DFT results

## Al4AsPSb2 (space group #25), Pm-ordered, unlike-pair fraction 62%
PET-OMat-S (machine-learned potential) results
energy relative to the Pm order with 46% unlike pairs: 16.29 meV/atom

## Mg2CdZnTe4 (space group #8)
r2SCAN+D3(BJ)-ATM results
remark: doubtful: it includes the strain energy of another functional's geometry
energy relative to the Pm order with 46% unlike pairs: -0.641 meV/atom